Relaxed structures from a DFT study of SiF3 adsorbed on Ru/Si-terminated CsCl-type RuSi(110) precovered with 14.4 Si per nm²

They can include metastable forms and reference structures, such as a clean host or a free molecule. Learned potentials proposed many of the starting structures, and made any amorphous part.

A slab (F3Ru32Si47), relaxed in rev-vdW-DF2 with the first 32 atoms held:
82
Lattice="10.1525 0 0 -3.3842 9.5719 0 0 0 25" pbc="T T F"
Ru 0.846 1.196 6
Si 3.384 1.196 6
Ru 5.922 1.196 6
Si 8.46 1.196 6
Si 0 3.59 6
Ru 2.538 3.59 6
Si 5.076 3.59 6
Ru 7.614 3.59 6
Ru -0.846 5.982 6
Si 1.692 5.982 6
Ru 4.23 5.982 6
Si 6.768 5.982 6
Si -1.692 8.375 6
Ru 0.846 8.375 6
Si 3.384 8.375 6
Ru 5.922 8.375 6
Si 0 0 8.072
Ru 2.538 0 8.072
Si 5.076 0 8.072
Ru 7.614 0 8.072
Ru -0.846 2.393 8.072
Si 1.692 2.393 8.072
Ru 4.23 2.393 8.072
Si 6.768 2.393 8.072
Si -1.692 4.786 8.072
Ru 0.846 4.786 8.072
Si 3.384 4.786 8.072
Ru 5.922 4.786 8.072
Ru -2.538 7.179 8.072
Si 0 7.179 8.072
Ru 2.538 7.179 8.072
Si 5.076 7.179 8.072
Ru 0.858 1.191 10.144
Si 3.418 1.233 10.144
Ru 7.601 3.59 10.116
Ru -0.856 5.981 10.148
Ru 4.226 5.986 10.145
Si 6.796 6.021 10.122
Si -1.675 8.403 10.133
Ru 0.846 8.371 10.13
Ru 5.922 8.382 10.132
Si 8.431 1.144 10.156
Ru 5.908 1.196 10.163
Si -0.028 3.538 10.158
Ru 2.556 3.584 10.151
Si 5.08 3.606 10.155
Si 1.669 5.93 10.181
Si 3.358 8.326 10.168
Si 6.723 2.446 12.135
Si -0.044 7.213 12.137
Si 0.025 0.028 12.224
Ru 2.632 0.133 12.209
Ru 9.138 2.244 12.177
Si 1.697 2.359 12.174
Ru 0.749 4.592 12.207
Si -1.667 4.743 12.162
Si 3.428 4.828 12.242
Ru 6.005 4.937 12.191
Ru 2.372 7.029 12.233
Si 5.088 7.164 12.172
Ru -2.478 7.327 12.223
Ru 4.135 9.387 12.22
Si 1.712 9.522 12.191
Ru 4.296 2.568 12.32
Si 7.344 5.722 14.248
Si 3.988 0.921 14.301
Si 5.95 3.71 14.341
Si -0.205 1.248 14.445
Si 7.705 2.025 14.368
Si 1.117 3.216 14.436
Si -0.493 4.907 14.434
Si 0.906 6.798 14.408
Si -0.766 8.556 14.435
Si 6.311 0.139 14.452
Si 3.143 6.007 14.51
Si 4.474 7.959 14.462
Si 6.997 8.203 14.508
Si 3.56 3.417 14.812
Si 3.71 2.964 17.1
F 5.038 2.155 17.486
F 2.478 2.096 17.644
F 3.739 4.299 17.985

A slab (F3Ru32Si47), relaxed in rev-vdW-DF2 with the first 32 atoms held:
82
Lattice="10.1525 0 0 -3.3842 9.5719 0 0 0 25" pbc="T T F"
Ru 0.846 1.196 6
Si 3.384 1.196 6
Ru 5.922 1.196 6
Si 8.46 1.196 6
Si 0 3.59 6
Ru 2.538 3.59 6
Si 5.076 3.59 6
Ru 7.614 3.59 6
Ru -0.846 5.982 6
Si 1.692 5.982 6
Ru 4.23 5.982 6
Si 6.768 5.982 6
Si -1.692 8.375 6
Ru 0.846 8.375 6
Si 3.384 8.375 6
Ru 5.922 8.375 6
Si 0 0 8.072
Ru 2.538 0 8.072
Si 5.076 0 8.072
Ru 7.614 0 8.072
Ru -0.846 2.393 8.072
Si 1.692 2.393 8.072
Ru 4.23 2.393 8.072
Si 6.768 2.393 8.072
Si -1.692 4.786 8.072
Ru 0.846 4.786 8.072
Si 3.384 4.786 8.072
Ru 5.922 4.786 8.072
Ru -2.538 7.179 8.072
Si 0 7.179 8.072
Ru 2.538 7.179 8.072
Si 5.076 7.179 8.072
Si 3.417 1.238 10.133
Ru 5.912 1.186 10.148
Ru 2.54 3.589 10.122
Si 5.102 3.624 10.137
Ru 7.607 3.579 10.127
Ru 4.223 5.983 10.145
Si 3.363 8.328 10.148
Si -1.674 8.408 10.139
Ru 0.838 8.368 10.119
Ru 5.935 8.37 10.12
Si 8.429 1.149 10.177
Ru 0.838 1.2 10.155
Si -0.021 3.543 10.165
Si 1.661 5.935 10.167
Ru -0.862 5.976 10.162
Si 6.786 6.008 10.169
Si 0.02 0.046 12.22
Ru 2.643 0.137 12.193
Ru 9.137 2.266 12.232
Si 1.703 2.372 12.194
Si 6.713 2.418 12.184
Ru 4.293 2.556 12.206
Ru 0.778 4.603 12.21
Si -1.653 4.727 12.18
Si 3.406 4.817 12.211
Ru 6.03 4.93 12.205
Ru 2.389 7.046 12.207
Si -0.041 7.226 12.156
Si 5.091 7.151 12.189
Ru -2.483 7.356 12.241
Ru 4.164 9.379 12.187
Si 1.737 9.524 12.175
Si 7.528 5.836 14.211
Si 4.144 1.084 14.267
Si 6.443 0.299 14.403
Si -0.341 5.007 14.44
Si 3.247 6.148 14.437
Si 0.995 6.939 14.423
Si -0.161 1.375 14.456
Si 7.762 2.251 14.479
Si 1.276 3.299 14.499
Si 3.85 3.618 14.459
Si 4.599 8.099 14.475
Si 7.117 8.358 14.51
Si -0.631 8.751 14.487
Si 6.215 4.043 15.039
Si 6.355 4.544 17.319
F 5.468 5.83 17.675
F 7.848 4.881 17.787
F 5.837 3.364 18.266

A slab (F3Ru32Si47), relaxed in rev-vdW-DF2 with the first 32 atoms held:
82
Lattice="10.1525 0 0 -3.3842 9.5719 0 0 0 25" pbc="T T F"
Ru 0.846 1.196 6
Si 3.384 1.196 6
Ru 5.922 1.196 6
Si 8.46 1.196 6
Si 0 3.59 6
Ru 2.538 3.59 6
Si 5.076 3.59 6
Ru 7.614 3.59 6
Ru -0.846 5.982 6
Si 1.692 5.982 6
Ru 4.23 5.982 6
Si 6.768 5.982 6
Si -1.692 8.375 6
Ru 0.846 8.375 6
Si 3.384 8.375 6
Ru 5.922 8.375 6
Si 0 0 8.072
Ru 2.538 0 8.072
Si 5.076 0 8.072
Ru 7.614 0 8.072
Ru -0.846 2.393 8.072
Si 1.692 2.393 8.072
Ru 4.23 2.393 8.072
Si 6.768 2.393 8.072
Si -1.692 4.786 8.072
Ru 0.846 4.786 8.072
Si 3.384 4.786 8.072
Ru 5.922 4.786 8.072
Ru -2.538 7.179 8.072
Si 0 7.179 8.072
Ru 2.538 7.179 8.072
Si 5.076 7.179 8.072
Ru 0.842 1.2 10.145
Si 3.412 1.235 10.122
Ru 5.913 1.195 10.148
Ru 2.538 3.596 10.132
Si 5.094 3.617 10.133
Ru 7.614 3.586 10.13
Ru 4.242 5.977 10.144
Si 6.803 6.019 10.144
Ru 0.833 8.376 10.116
Si 8.437 1.144 10.181
Si -0.026 3.54 10.168
Si 1.663 5.93 10.156
Ru -0.86 5.982 10.163
Si 3.357 8.324 10.158
Si -1.688 8.392 10.155
Ru 5.941 8.37 10.151
Si 6.724 2.427 12.138
Si -0.045 7.233 12.135
Si 0.044 0.043 12.242
Ru 2.621 0.152 12.191
Ru 9.14 2.243 12.233
Si 1.704 2.379 12.173
Ru 4.291 2.542 12.223
Ru 0.751 4.601 12.22
Si -1.672 4.737 12.192
Si 3.409 4.814 12.224
Ru 6.017 4.92 12.209
Ru 2.37 7.03 12.176
Si 5.081 7.145 12.174
Ru 4.134 9.377 12.206
Si 1.718 9.529 12.162
Ru -2.473 7.356 12.322
Si 3.962 0.938 14.248
Si 7.374 5.71 14.302
Si -0.817 8.498 14.342
Si 6.277 0.124 14.433
Si 7.675 2.016 14.409
Si 6.004 3.774 14.436
Si 3.18 6.036 14.444
Si 0.938 6.813 14.368
Si 4.501 8.004 14.437
Si -0.241 1.224 14.51
Si 1.092 3.175 14.463
Si 3.614 3.419 14.508
Si -0.456 4.927 14.453
Si 6.944 8.207 14.812
Si 7.09 7.749 17.1
F -1.717 6.968 17.49
F 5.875 6.851 17.633
F -3.068 9.08 17.991

A slab (F3Ru32Si47), relaxed in rev-vdW-DF2 with the first 32 atoms held:
82
Lattice="10.1525 0 0 -3.3842 9.5719 0 0 0 25" pbc="T T F"
Ru 0.846 1.196 6
Si 3.384 1.196 6
Ru 5.922 1.196 6
Si 8.46 1.196 6
Si 0 3.59 6
Ru 2.538 3.59 6
Si 5.076 3.59 6
Ru 7.614 3.59 6
Ru -0.846 5.982 6
Si 1.692 5.982 6
Ru 4.23 5.982 6
Si 6.768 5.982 6
Si -1.692 8.375 6
Ru 0.846 8.375 6
Si 3.384 8.375 6
Ru 5.922 8.375 6
Si 0 0 8.072
Ru 2.538 0 8.072
Si 5.076 0 8.072
Ru 7.614 0 8.072
Ru -0.846 2.393 8.072
Si 1.692 2.393 8.072
Ru 4.23 2.393 8.072
Si 6.768 2.393 8.072
Si -1.692 4.786 8.072
Ru 0.846 4.786 8.072
Si 3.384 4.786 8.072
Ru 5.922 4.786 8.072
Ru -2.538 7.179 8.072
Si 0 7.179 8.072
Ru 2.538 7.179 8.072
Si 5.076 7.179 8.072
Si 3.417 1.238 10.133
Ru 5.913 1.186 10.148
Ru 2.54 3.589 10.122
Si 5.102 3.624 10.137
Ru 7.607 3.579 10.127
Ru 4.223 5.983 10.144
Si 3.363 8.328 10.148
Si -1.674 8.408 10.139
Ru 0.838 8.368 10.119
Ru 5.935 8.37 10.12
Si 8.429 1.149 10.177
Ru 0.839 1.2 10.154
Si -0.021 3.543 10.165
Si 1.661 5.934 10.167
Ru -0.862 5.976 10.162
Si 6.786 6.008 10.169
Si 0.02 0.047 12.219
Ru 2.644 0.137 12.193
Ru 9.137 2.266 12.231
Si 1.703 2.372 12.194
Si 6.713 2.418 12.184
Ru 4.293 2.556 12.207
Ru 0.778 4.603 12.21
Si -1.653 4.728 12.18
Si 3.406 4.816 12.21
Ru 6.03 4.93 12.204
Ru 2.389 7.046 12.207
Si -0.041 7.227 12.156
Si 5.091 7.151 12.189
Ru -2.482 7.356 12.24
Ru 4.164 9.378 12.187
Si 1.737 9.524 12.175
Si 7.527 5.837 14.21
Si 4.144 1.085 14.267
Si 6.443 0.3 14.403
Si -0.341 5.007 14.439
Si 3.247 6.15 14.436
Si 0.995 6.939 14.423
Si -0.161 1.377 14.456
Si 7.761 2.252 14.479
Si 1.276 3.299 14.499
Si 3.849 3.619 14.459
Si 4.6 8.101 14.476
Si 7.118 8.36 14.508
Si -0.63 8.752 14.488
Si 6.214 4.044 15.042
Si 6.365 4.544 17.321
F 5.489 5.836 17.684
F 7.864 4.872 17.78
F 5.845 3.367 18.271

A slab (F3Ru32Si47), relaxed in rev-vdW-DF2 with the first 32 atoms held:
82
Lattice="10.1525 0 0 -3.3842 9.5719 0 0 0 25" pbc="T T F"
Ru 0.846 1.196 6
Si 3.384 1.196 6
Ru 5.922 1.196 6
Si 8.46 1.196 6
Si 0 3.59 6
Ru 2.538 3.59 6
Si 5.076 3.59 6
Ru 7.614 3.59 6
Ru -0.846 5.982 6
Si 1.692 5.982 6
Ru 4.23 5.982 6
Si 6.768 5.982 6
Si -1.692 8.375 6
Ru 0.846 8.375 6
Si 3.384 8.375 6
Ru 5.922 8.375 6
Si 0 0 8.072
Ru 2.538 0 8.072
Si 5.076 0 8.072
Ru 7.614 0 8.072
Ru -0.846 2.393 8.072
Si 1.692 2.393 8.072
Ru 4.23 2.393 8.072
Si 6.768 2.393 8.072
Si -1.692 4.786 8.072
Ru 0.846 4.786 8.072
Si 3.384 4.786 8.072
Ru 5.922 4.786 8.072
Ru -2.538 7.179 8.072
Si 0 7.179 8.072
Ru 2.538 7.179 8.072
Si 5.076 7.179 8.072
Ru 0.858 1.191 10.144
Si 3.418 1.233 10.144
Ru 7.601 3.59 10.116
Ru -0.855 5.981 10.148
Ru 4.227 5.986 10.145
Si 6.796 6.021 10.122
Si -1.675 8.403 10.133
Ru 0.846 8.372 10.13
Ru 5.922 8.382 10.132
Si 8.431 1.144 10.156
Ru 5.908 1.196 10.163
Si -0.028 3.538 10.158
Ru 2.556 3.584 10.151
Si 5.08 3.606 10.155
Si 1.669 5.93 10.181
Si 3.358 8.326 10.168
Si 6.723 2.446 12.135
Si -0.044 7.213 12.138
Si 0.025 0.028 12.224
Ru 2.632 0.133 12.209
Ru 9.138 2.244 12.177
Si 1.697 2.359 12.174
Ru 0.75 4.592 12.207
Si -1.667 4.743 12.162
Si 3.428 4.828 12.242
Ru 6.005 4.937 12.191
Ru 2.372 7.029 12.233
Si 5.088 7.164 12.173
Ru -2.478 7.328 12.223
Ru 4.135 9.387 12.22
Si 1.712 9.523 12.191
Ru 4.296 2.569 12.319
Si 7.345 5.723 14.248
Si 3.988 0.923 14.301
Si 5.95 3.711 14.342
Si -0.204 1.249 14.445
Si 7.705 2.026 14.369
Si 1.117 3.216 14.435
Si -0.492 4.908 14.434
Si 0.906 6.8 14.408
Si -0.765 8.557 14.436
Si 6.311 0.141 14.452
Si 3.144 6.008 14.51
Si 4.475 7.96 14.462
Si 6.997 8.203 14.508
Si 3.56 3.418 14.814
Si 3.693 2.961 17.103
F 5.029 2.168 17.5
F 2.468 2.072 17.628
F 3.692 4.291 17.995
